DFT results

We ran hybrid DFT (HSE06) on Ag6 F12 Li1 (P1̄) and found that its calculated Eg^dir is 0.55 eV. In experiments on As2Se1.5S1.5 (amorphous), the optical gap is 2.0 eV. We ran r2SCAN+rVV10 on ordered As₂Se₁.₅S₁.₅ (P2₁/m) and found that its calculated band gap Eg is 0.81 eV. When CoZnGa (P4/nmm) is calculated with DFT (r2SCAN), the magnetic moment is 0.00 Bohr magnetons per atom. We ran DFT (r2SCAN) on Fe7 Pt1 (Im3̄m) and found that its maximum local magnetic moment is 2.95 Bohr magnetons, its saturation magnetisation μ_0M_s is 2.33 T, its absolute DOS spin polarization at EF is 24 % and its energy advantage of parallel spin alignment over the best alternative arrangement is 188 meV per magnetic atom.